DFT results

chalcopyrite ZnSiP2 (I-42d)
functional: r²SCAN
energy of the cheapest swap of two unlike atoms: 1.35 eV